Computed values

r2SCAN gives Pd5In2Al (Pbam) a formation energy per atom of -0.7 eV atom⁻¹.
r2SCAN gives orthorhombic Hf2TiC3 (Immm) a formation energy per atom of -1.0 eV atom⁻¹.